Simulation summary

With PBEsol on HSE06 geometries, we obtain for a F interstitial defect adjacent to a Cl dopant on an O site in monoclinic O2Zr (charge +1, spin 1/2, on the O site with 3 Zr at a mean 2.09 Å, about C1 symmetry, nucleus: Cl with 1 O at 2.21 Å, 4 Zr at 2.47 to 2.92 Å and 1 F at 2.49 Å, part of the defect, 2.21 Å from the atom with the most spin) (remark: this charge is never the stable one) a ³⁵Cl nuclear quadrupole coupling constant e²qQ/h of -29.5 MHz and a site spin magnetisation (Voronoi-cell integration) of 0.268 electrons.
Calculations on a Cl dopant on an O site adjacent to a Ca dopant on an Al site in α-Al2O3 (charge +1, spin 1/2, about C1 symmetry, nucleus: Cl with 3 Al at 2.13 to 2.24 Å and 1 Ca at 2.51 Å, part of the defect, 6.03 Å from the atom with the most spin) with r2SCAN on HSE06 geometries yield a ³⁵Cl nuclear quadrupole coupling constant e²qQ/h of 15.8 MHz and a site spin magnetisation (Voronoi-cell integration) of 0.004 electrons.